O-vacancy defect near the interface between HfO2 and GaAs(110), 4.2 Å into the amorphous HfO2 from interface 1, the upper (110) face of GaAs against HfO2, at a site bonded to 4 Hf
functional: TASK
remark: one site in one model; shallow levels aren't counted; the defect moves or rebonds away from this site; includes a wider rearrangement of the stack; a lower structure may be missing
stable charge with the Fermi level at the VBM of GaAs: 2 e
stable charge with the Fermi level at the CBM of GaAs: -1 e

near-interfacial As vacancy in the Al2O3/GaAs(001) heterostructure (Ga-terminated substrate), 4.7 Å into the GaAs from interface 1, the upper cation-terminated (001) face of GaAs against Al2O3, at a site bonded to 4 Ga
functional: TASK
remark: one site in one model; shallow levels aren't counted; the defect moves or rebonds away from this site
stable charge with the Fermi level at the VBM of GaAs: 1 e
stable charge with the Fermi level at the CBM of GaAs: -3 e